When a surface N atom (bonded to 5 Ta, and to Al of the adsorbate; 0.5 Å below the adsorbate-free surface's top heavy atom) beside intact adsorbed AlMe3 on clean (100) facet of the cubic polymorph of TaN (distorted structure) (0.65 nm⁻² coverage) is calculated with r²SCAN+rVV10 (remark: the thin slab distorts; the surface is metastable, as it has a lower form), the shortest bond length N-Ta is 2.22 Å, the longest bond length N-Ta is 2.39 Å and the bond length N-Al (to the adsorbate) is 1.91 Å.